Computed values

Crystal; Symmetry; Functional; Formation energy [eV per atom]
AuHgPb₈; C222, no. 21; SevenNet-l3i5 (machine-learned potential); 0.00